Compound  Case  Theory  Result
polar orthorhombic Hf0.25Zr0.75O2 (space group 29) with cation-site Ba at 3.12% and compensating O vacancies on 1.56% of the O sublattice  zero stress, one Zr24Hf7BaO63 special quasirandom structure (SQS)  r2SCAN+rVV10  average effective coordination number of Ba 7.0; mean bond length at Ba sites 2.601 Å; average effective coordination number of Zr 6.6; mean bond length at Zr sites 2.143 Å; average effective coordination number of Hf 6.7; mean bond length at Hf sites 2.132 Å
(Ba,W)-codoped Hf0.5Zr0.5O2 in the non-polar Pbcn phase, with Ba on 6.25% and W on 6.25% of cation sites  zero stress, one Hf14Zr14Ba2W2O64 special quasirandom structure (SQS)  r2SCAN+rVV10  average effective coordination number of Ba 7.2; mean bond length at Ba sites 2.563 Å; average effective coordination number of Hf 5.7; mean bond length at Hf sites 2.084 Å; average effective coordination number of Zr 5.9; mean bond length at Zr sites 2.107 Å